With r²SCAN, we obtain for a Ga atom (bonded to 4 O; 2.65 Å from the defect) at interstitial H (charge -1; as H on metal; nearest metals Ga at 1.5 Å, Ga at 2.7 Å, In at 2.8 Å, Ga at 3.0 Å and Ga at 3.0 Å) in a-InGaZnO (In:Ga:Zn = 1:2:1) (remark: such values missed their lab check; a learned potential made the glass; usually not the lowest form at this charge; includes a lasting rearrangement of the glass; the sign means little, as η is near 1) a ⁷¹Ga quadrupolar coupling constant C_Q of -14.2 MHz and an EFG tensor asymmetry of 0.93.